First-principles data

| compound | symmetry | method | formation enthalpy [eV/atom] |
|---|---|---|---|
| Y2In3N5 | I4/mmm | PBE | -0.72 |